{"compound": "hexagonal FeIn2MnO6", "space_group": "P-6m2, #187", "system": "chlorine replacing oxygen (next to 1 Fe and 3 In), 16.7% Cl", "method": "DFT-PBE", "remark": "not the ground state", "net spin moment of the cell [μB]": 9.094, "largest spin moment on one atom [μB]": 3.576}
{"compound": "Ga2AlAs3", "space_group": "Imm2", "system": "(010) surface, 18.1 Å film", "method": "GLLB-SC", "computed smallest direct gap [eV]": 2.016}
{"compound": "(11-20) rhombohedral GaInO4Zn surface", "space_group": "R3m, #160", "system": "6.7 Å film", "method": "SevenNet-l3i5 (machine-learned potential)", "surface energy [J/m²]": 0.93}
{"compound": "(0 1 0) monoclinic CdHgS3Zn surface", "space_group": "Cm, #8", "system": "6.1 Å film", "method": "PBE+D3", "electron affinity [eV]": 3.84}
{"compound": "ε-NNi3", "system": "neutral native nitrogen interstitial, 24-atom cell, Ni-rich", "method": "SCAN", "remark": "doubtful: it includes the strain energy of another functional's geometry", "formation energy [eV]": 2.32}
{"compound": "AuPd", "system": "slab cut parallel to the (001) plane, about 12 Å thick ({111} on the underlying cubic axes)", "method": "DFT-PBEsol", "remark": "doubtful", "density of states within about 0.2 eV of the Fermi level [states/eV per atom]": 0.806}
{"compound": "(1 0 0) tetragonal Cs2FI surface", "space_group": "P4/mbm, #127", "system": "4.4 Å film", "method": "DFT-PBEsol", "ionization potential [eV]": 3.62}
{"compound": "(0 1 0) monoclinic Ge2Sb2Te5 surface", "space_group": "Cm, #8", "system": "6.0 Å film", "method": "DFT-PBEsol", "surface energy [J/m²]": 0.18}
{"compound": "InGaAlSb3", "space_group": "Imm2", "system": "(100) surface, 6.7 Å film", "method": "DFT-PBEsol", "surface energy [J/m²]": 0.55}
{"compound": "(11-20) rhombohedral BaCaS2 surface", "space_group": "R-3m, #166", "system": "8.5 Å film", "method": "DFT-PBEsol", "mean distance to the nearest neighbour [Å]": 2.786, "distance between the film's outermost nuclei [Å]": 6.537, "shortest distance between two atoms [Å]": 2.678}
{"compound": "(11-20) trigonal C2SiTi surface", "space_group": "P3m1, #156", "system": "9.7 Å film", "method": "DFT-PBE", "electron affinity [eV]": 3.12}
{"compound": "β-Ge3N4", "method": "DFT-PBE", "lattice constant a [Å]": 8.156, "lattice constant c [Å]": 3.124, "expt.": "a = 8.028, c = 3.077 Å (β)"}
{"compound": "InAuNiSn", "space_group": "P3m1", "system": "(11-20) surface, 4.1 Å film", "method": "DFT-r2SCAN", "work function [eV]": 4.42}
{"compound": "(0 0 1) cubic Te2Ti surface", "space_group": "Fd-3m, #227", "system": "5.4 Å film", "method": "DFT-PBEsol", "mean distance to the nearest neighbour [Å]": 2.627, "distance between the film's outermost nuclei [Å]": 3.354, "shortest distance between two atoms [Å]": 2.625}
{"compound": "orthorhombic BP", "space_group": "Imm2, #44", "system": "neutral antisite boron on the phosphorus sublattice, under -1.2% of biaxial strain in the (110) plane, 32-atom cell, P-rich", "method": "DFT-r2SCAN", "remark": "doubtful: it includes the strain energy of another functional's geometry", "formation energy [eV]": 4.29}
{"compound": "cristobalite-type BO4P", "method": "DFT-r2SCAN", "computed widest gap near the Fermi level [eV]": 8.275, "computed gap between filled and empty levels [eV]": 8.275}